First-principles data

With ωB97M(2) with measured sublimation enthalpies, we obtain for the reaction Ni(CH2CHCH2)Cp(g) + 77/10 O2(g) → Ni(s) + 37/5 CO2(g) + 3/5 CO(g) + 5 H2(g) (remark: the same calculation in ωB97M-V missed its lab check) a reaction enthalpy at 298 K of -31.46 eV.

Calculations on gaseous OsCl3 (name: osmium trichloride) with G0W0@ωB97X-D3(BJ)//ωB97X-D3(BJ) (remark: not checked against measurements) yield an ionization energy of occupied level 19, counted from the highest, degenerate levels grouped of 15.4 eV, an ionization energy of occupied level 20, counted from the highest, degenerate levels grouped of 25.2 eV and an ionization energy of occupied level 21, counted from the highest, degenerate levels grouped of 25.8 eV.

Calculations on a Si atom (bonded to 3 C at 1.86 to 1.97 Å; 1.9 Å from the defect's centre; 6.4 Å into the 4H-SiC from the interface at the C face (000-1) of 4H-SiC) at a C vacancy (charge 0; 6.4 Å into the 4H-SiC from the interface at the Si face (0001) of 4H-SiC) in a stack of SiO₂ on polar 4H-SiC surfaces with HSE06 (remark: one small model of the interface) yield a ground-state Si partial charge from intrinsic atomic orbitals of 0.73 e.

Calculations on the dissociation of SiCl₄* into SiCl₃* and Cl* on the Si-terminated (112) surface of tetragonal WSi₂ precovered with 4.8 Cl atoms/nm² (simulation cell of 1.24 nm² in the surface plane) with rev-vdW-DF2 (remark: this method missed its lab check on clean surfaces' barriers; the surface itself rearranges; the layer rearranges into a higher form than its reference, and a lower one may exist; the barrier may be too high, as the path starts above the reactants' lowest state) yield an activation energy of the reverse reaction from the separately adsorbed products of 1.78 eV.

Calculations on the Al-B pair (Al_Ga–B_Ga) in wurtzite GaN [P6₃mc] (charge +1, spin 1/2, about Cs symmetry, nucleus: Ga with 4 N at 1.93 to 1.95 Å, 1.94 Å from the atom with the most spin, mean of 2 alike) with PBEsol on HSE06 geometries (remark: the isotropic part lacks core polarization) yield a ⁶⁹Ga isotropic hyperfine coupling of -77.5 MHz and a ⁶⁹Ga anisotropic hyperfine parameter b (A∥ = a + 2b) of 2.21 MHz.

With r2SCAN+rVV10, we obtain for antipolar orthorhombic (Pbca) Hf₀.₇₅Zr₀.₂₅O₂ doped with 6.25 cat.% Si (cell and ions relaxed to zero stress, single Hf₂₃Zr₇Si₂O₆₄ SQS cell) an effective number of nearest neighbors of Si of 4.6, an average first-shell bond length of Si of 1.762 Å, an effective number of nearest neighbors of Hf of 6.8, an average first-shell bond length of Hf of 2.129 Å, an effective number of nearest neighbors of Zr of 6.8 and an average first-shell bond length of Zr of 2.145 Å.

With RPBE on r2SCAN geometries, we obtain for Nb interstitial in a-Ta₅₀Si₂₀N₃₀ (initial guess: largest voids, structure relaxed, mean across sites) (remark: the same calculation in r2SCAN missed its lab check; a learned potential made the glass; single hops understate the barrier to diffusion) a lowest single-hop migration barrier of 1.59 eV.

Calculations on the reaction AlClI2* → AlI2* + Cl* on Al/Cu-terminated η2-CuAl(001) (axes b < c < a) with harmonic transition-state theory on RPBE//rev-vdW-DF2 yield a lg(k_fwd/s⁻¹) at 200 °C of 7.8, a lg(k_fwd/s⁻¹) at 300 °C of 8.7, a lg(k_fwd/s⁻¹) at 400 °C of 9.3, a log10 of the reverse rate constant in s⁻¹ at 300 °C, per site at unit coverages of 9.1 and a common logarithm of the reaction probability per molecule striking the surface from the gas at 300 °C of 0.0.

Calculations on the reaction WCl5 → WCl4* + Cl* (dissociative adsorption) on adsorbate-free Co(0001) (0.84 nm² slab cell) with r2SCAN+rVV10 yield a TS bond length of the W–Cl bond that is cleaved of 2.84 Å and a lower bound on the size of the imaginary frequency along the reaction coordinate at the TS of 73 cm^-1.

With PBEsol, we obtain for Sr,Ta-codoped polar orthorhombic Hf₀.₅Zr₀.₅O₂ (Pca2₁) with 3.12% Sr and 6.25% Ta on the cation sites (zero stress, single Zr₁₅Hf₁₄Ta₂SrO₆₄ SQS, single domain, axis 1 ∥ long axis, axis 3 ∥ P (fluorite reference)) (remark: not checked against measurements) a 33 component of the piezoelectric stress tensor e of -1.42 C/m², a 31 component of the piezoelectric stress tensor e of -1.66 C/m², a 32 component of the piezoelectric stress tensor e of -1.57 C/m², a 15 component of the piezoelectric stress tensor e of -0.21 C/m² and a 24 component of the piezoelectric stress tensor e of 0.79 C/m².

With ωB97M-V/SMD//B3LYP-D4 with no outer waters, we obtain for the aqueous conversion of [Ga(CH2N5)(CH3N5)(OH)2(H2O)] (trigonal bipyramidal, singlet, ligand bound by 2 ring N, protonated at ring N) to [Ga(CH3N5)2(OH)3] (trigonal bipyramidal, singlet, ligand bound by 2 ring N, protonated at ring N ×2) (balanced by liquid water; ligand, in any protonation state: 5-aminotetrazolate) (remark: not checked against measurements) a standard Gibbs energy change at 25 °C of 7.4 kJ/mol.

Calculations on SiHCl₃* dissociation into SiCl₃* and H* on Si-terminated Mo₃Si(110) with 11.8 preadsorbed N atoms per nm² (simulation cell of 1.35 nm² in the surface plane) with RPBE//rev-vdW-DF2 (remark: the layer has a lower arrangement that the search missed; the surface itself rearranges; counts from the reactant's rearranged layer; may include a further rebuilding of the surface; it binds differently on the clean surface; the clean surface's value is doubtful) yield an ETS(covered) − ETS(clean), both relative to the gas phase of 0.53 eV.

With HSE06, we obtain for the C-H pair (C_O–Hᵢ) in ZrHfO₄ [Pc] (O site, 2 Hf + 2 Zr neighbours at a mean 2.19 Å, net moment 1 μB at charge 0 and 0 μB at charge -1, metastable form at charge 0) (remark: one charge is never the lowest (negative U)) a configuration coordinate displacement ΔQ for the 0/-1 transition of 2.72 amu^½ Å and a maximum displacement of any atom between the q = 0 and q = -1 geometries of 0.21 Å.

With PBEsol on HSE06 geometries, we obtain for substitutional Ir on the Zr site (Ir_Zr) in m-ZrO₂ (charge +1, spin 1, about C1 symmetry, nucleus: Zr with 7 O at 2.04 to 2.39 Å, 3.37 Å from the atom with the most spin) (remark: not checked against measurements; the ground state is unsure) a ⁹¹Zr nuclear quadrupole coupling constant (NQCC) of -28.8 MHz.

Calculations on the reaction Y-O + NH3 → Y-NH2 + H-O of one molecule with one Y-O bond in amorphous Y₂Si₂O₇ network (at one 2.39 Å bond picked for a low transition state, with the attacked Y bonded to 8 O, and the leaving O to 1 Si and 2 Y at angles of 92° and 112° to the bond, at the transition state) with r2SCAN+rVV10 (remark: a learned potential made the glass; other bonds change too) yield a net charge on the attacked Y by Bader partitioning of 2.27 e, a QTAIM charge of the leaving O atom of -1.51 e, an AIM charge on the nitrogen atom from the reactant molecule of -1.47 e and an atoms-in-molecules (AIM) net charge of the transferred hydrogen of 0.61 e.

With PBE0-D3(BJ)//ωB97X-D3(BJ), we obtain for the gas-phase protolysis Pt(CH3O)(CH3)2Cp + CH3OH → Pt(CH3O)2(CH3)Cp + CH4 (remark: the same calculation in ωB97M-V missed its lab check on activation energies; part of the path wasn't followed, so the barrier may be higher) a ΔH‡(298 K) relative to separated reactants on the singlet surface of 146.1 kJ/mol.